Nb₃Si₂ (P4/mbm), +1.6% biaxial strain in (100), no Poisson relaxation
functional: MS1
electronic DOS in a window of about ±0.2 eV centered on the Fermi energy: 0.640 states/eV per atom